Computed values

* BaCuIn in P$\bar{6}$m2, #187: PET-MAD-S 1.6 (machine-learned potential) volume 30.1 Å³/atom